Simulation summary

- the reaction BH2N(C(CH3)(NCH3))(CH3)* → Me-amd* + BH2* on Ru(10-11), Me-amd: N,N'-dimethylacetamidinate: optB88-vdW//rev-vdW-DF2 (remark: the same calculation in rev-vdW-DF2 missed its lab check) activation barrier from the adsorbed reactant 1.16 eV, energy of the transition state relative to the gas-phase reactant -2.41 eV
- BH2* → BH* + H* on Mo(321): RPBE//rev-vdW-DF2 activation barrier from the adsorbed reactant 0.35 eV